Simulation summary

formula	symmetry	method	result
strontium palladium phosphide (Sr₂Pd₆P)	C2/m	DFT (r2SCAN)	elastic constant (C46) -8.0 GPa
C12H8FeN2	P21/m	r2SCAN+rVV10	elastic constant (C46) 4.4 GPa
LaPd intermetallic	Cmcm	DFT (r2SCAN)	elastic constant (C44) 26.6 GPa; elastic constant (C55) 20.1 GPa; elastic constant (C66) 16.1 GPa
V12FeSi3	Pmmm	DFT (r2SCAN)	elastic constant (C11) 327 GPa; elastic constant (C12) 128 GPa; elastic constant (C13) 127 GPa; elastic constant (C22) 356 GPa; elastic constant (C23) 113 GPa; elastic constant (C33) 360 GPa
Sm2PdGa12	P4/nbm	DFT (r2SCAN)	elastic constant (C11) 121 GPa; elastic constant (C12) 50.4 GPa; elastic constant (C13) 59.3 GPa; elastic constant (C33) 166 GPa; elastic constant (C44) 54.0 GPa; elastic constant (C66) 41.7 GPa
GdGaGe₂O₇	P2₁/c	DFT (r2SCAN)	elastic constant (C44) 65.8 GPa; elastic constant (C55) 60.3 GPa; elastic constant (C66) 59.1 GPa; elastic constant (C15) 16.1 GPa; elastic constant (C25) -0.8 GPa; elastic constant (C35) -33.7 GPa
SrCaCoN2	C2/m	DFT (r2SCAN)	elastic constant (C46) 0.6 GPa
calcium lanthanum magnesium nitride (CaLa₂MgN)	P4/mmm	r2SCAN+rVV10	elastic constant (C11) 106 GPa; elastic constant (C12) 38.7 GPa; elastic constant (C13) 34.8 GPa; elastic constant (C33) 72.3 GPa; elastic constant (C44) 38.1 GPa; elastic constant (C66) 37.8 GPa
ordered TiTe₀.₅S₁.₅	Pm	r2SCAN+rVV10	elastic constant (C44) 11.2 GPa; elastic constant (C55) 9.2 GPa; elastic constant (C66) 44.3 GPa; elastic constant (C15) 2.1 GPa; elastic constant (C25) -2.3 GPa; elastic constant (C35) 0.2 GPa
La₂NiIrB₂N₂	P-4m2	DFT (r2SCAN)	elastic constant (C11) 270 GPa; elastic constant (C12) 135 GPa; elastic constant (C13) 128 GPa; elastic constant (C33) 290 GPa; elastic constant (C44) 78.5 GPa; elastic constant (C66) 130 GPa
Ti₄ZnIn₃ intermetallic	P4/mmm	DFT (r2SCAN)	elastic constant (C11) 193 GPa; elastic constant (C12) 52.0 GPa; elastic constant (C13) 67.5 GPa; elastic constant (C33) 168 GPa; elastic constant (C44) 86.4 GPa; elastic constant (C66) 45.1 GPa
LaWB4	Pbam	DFT (r2SCAN)	elastic constant (C44) 208 GPa; elastic constant (C55) 206 GPa; elastic constant (C66) 152 GPa
Hf3TiN	Pm-3m	DFT (r2SCAN)	elastic constant (C11) 260 GPa; elastic constant (C12) 103 GPa; elastic constant (C44) 102 GPa
SrZnMn(PO₄)₂	P-1	r2SCAN+U	elastic constant (C11) 160 GPa; elastic constant (C12) 65.1 GPa; elastic constant (C13) 61.4 GPa; elastic constant (C22) 100 GPa; elastic constant (C23) 62.3 GPa; elastic constant (C33) 145 GPa
palladium selenide (Pd₃Se₄)	R-3m	r2SCAN+rVV10	elastic constant (C11) 135 GPa; elastic constant (C12) 66.6 GPa; elastic constant (C13) 45.0 GPa; elastic constant (C33) 69.6 GPa; elastic constant (C44) 23.6 GPa; elastic constant (C14) 10.4 GPa
Sb₂Se	C2/m	r2SCAN+rVV10	elastic constant (C44) 53.9 GPa; elastic constant (C55) 38.9 GPa; elastic constant (C66) 18.2 GPa; elastic constant (C15) -46.9 GPa; elastic constant (C25) 15.9 GPa; elastic constant (C35) 7.1 GPa
Ta₃MoFe₂ intermetallic	P4/mmm	DFT (r2SCAN)	elastic constant (C11) 368 GPa; elastic constant (C12) 151 GPa; elastic constant (C13) 140 GPa; elastic constant (C33) 379 GPa; elastic constant (C44) 57.3 GPa; elastic constant (C66) 62.7 GPa
BiAsSe₃	R3m	r2SCAN+rVV10	elastic constant (C11) 87.6 GPa; elastic constant (C12) 35.1 GPa; elastic constant (C13) 20.1 GPa; elastic constant (C33) 38.7 GPa; elastic constant (C44) 18.0 GPa; elastic constant (C14) -6.9 GPa
C₄H₄O₅N	P-1	r2SCAN+rVV10	elastic constant (C11) 32.6 GPa; elastic constant (C12) 23.3 GPa; elastic constant (C13) 3.5 GPa; elastic constant (C22) 26.0 GPa; elastic constant (C23) 17.9 GPa; elastic constant (C33) 95.3 GPa
TiNb5Sb2	P-4m2	DFT (r2SCAN)	elastic constant (C11) 283 GPa; elastic constant (C12) 114 GPa; elastic constant (C13) 116 GPa; elastic constant (C33) 283 GPa; elastic constant (C44) 57.7 GPa; elastic constant (C66) 51.4 GPa
lanthanum nickel phosphide (La₂NiP)	Cmcm	r2SCAN+rVV10	elastic constant (C11) 110 GPa; elastic constant (C12) 26.0 GPa; elastic constant (C13) 54.9 GPa; elastic constant (C22) 88.0 GPa; elastic constant (C23) 34.9 GPa; elastic constant (C33) 105 GPa
Y₂TeS₂	P-3m1	r2SCAN+rVV10	elastic constant (C11) 97.5 GPa; elastic constant (C12) 59.5 GPa; elastic constant (C13) 49.1 GPa; elastic constant (C33) 98.7 GPa; elastic constant (C44) 41.3 GPa; elastic constant (C14) 9.9 GPa
Sc3Pt4Ge4	Immm	DFT (r2SCAN)	elastic constant (C44) 56.5 GPa; elastic constant (C55) 52.5 GPa; elastic constant (C66) 66.4 GPa
cubic germanium monotelluride	Fm-3m	r2SCAN+rVV10	elastic constant (C11) 169 GPa; elastic constant (C12) -3.0 GPa; elastic constant (C44) 31.4 GPa